First-principles data

Within r²SCAN, the (110) facet of orthorhombic yttrium platinum germanide (YPt2Ge) (space group #62) (t_film = 7.6 Å) is found to have a surface energy per unit area of 1.28 J/m2.

The (001) facet of monoclinic intermetallic Au3Cu2 (space group #12) (t_film = 8.9 Å) was studied in HSE03+SOC (remark: doubtful: it includes the strain energy of another functional's geometry), where its surface energy per unit area equals 1.12 J/m2. In the lab, Cu0.4Au0.6 (alloy) shows a mean surface energy of 0.91 J/m² (1123 K).

The (100) surface of Rh2PdSn (space group I4/mmm) (6.1 Å film) was studied in r²SCAN, where its surface energy per unit area equals 1.69 J/m2.

The (110) facet of inverse Heusler Mn2CoGa (space group #216) (t_film = 4.0 Å) was studied in HISS (remark: doubtful: it includes the strain energy of another functional's geometry), where its surface energy per unit area equals 0.47 J/m2.

Within r²SCAN, the (100) facet of tetragonal vanadium hafnium tantalum oxide (VHfTaO6) (space group #102) (t_film = 7.1 Å) is found to have a surface energy per unit area of 1.38 J/m2.

The (11-20) facet of rhombohedral intermetallic BaPdZn2 (space group #160) (t_film = 4.4 Å) was studied in GGA-PBEsol, where its surface energy per unit area equals 0.80 J/m2.

The (010) surface of SrYAuSe3 (space group P21/m) (10.2 Å film) was studied in GAM (remark: doubtful: it includes the strain energy of another functional's geometry), where its surface energy per unit area equals 0.37 J/m2.

Within r²SCAN, the (010) facet of orthorhombic strontium magnesium hydride (SrMgH4) (space group #36) (t_film = 19.9 Å) is found to have a surface energy per unit area of 0.39 J/m2.

The (110) facet of tetragonal intermetallic NbV4Mn5 (space group #123) (t_film = 6.1 Å) was studied in PET-OMat-S (machine-learned potential), where its surface energy per unit area equals 2.71 J/m2.

Within DFT-LDA, the (010) facet of monoclinic Sr2AlGeP (space group #11) (t_film = 4.2 Å) (remark: doubtful: it includes the strain energy of another functional's geometry) is found to have a surface energy per unit area of 0.74 J/m2.

Within MACE-MPA-0 (machine-learned potential), the (001) facet of monoclinic intermetallic Pt2Pd8Sn (space group #12) (t_film = 11.9 Å) is found to have a surface energy per unit area of 1.80 J/m2.

The (10-10) facet of alpha-uranic oxide (space group #164) (t_film = 19.5 Å) was studied in r2SCAN+D3(BJ) (remark: doubtful: it includes the strain energy of another functional's geometry), where its surface energy per unit area equals 0.86 J/m2.

The (110) facet of cubic intermetallic Ti3Ru (space group #225) (t_film = 8.8 Å) was studied in GGA-PBEsol, where its surface energy per unit area equals 2.09 J/m2.

The (100) facet of tetragonal strontium telluride (SrTe2) (space group #140) (t_film = 13.8 Å) was studied in r2SCAN+SOC (remark: doubtful: it includes the strain energy of another functional's geometry), where its surface energy per unit area equals 0.43 J/m2.

Within sX-LDA, the (0001) facet of rhombohedral intermetallic Ca4Pt2Pd (space group #166) (t_film = 7.9 Å) (remark: doubtful: it includes the strain energy of another functional's geometry) is found to have a surface energy per unit area of 0.62 J/m2.

The (100) surface of CaMnRuSi2 (space group I-4m2) (7.9 Å film) was studied in GGA-PBEsol, where its surface energy per unit area equals 1.97 J/m2.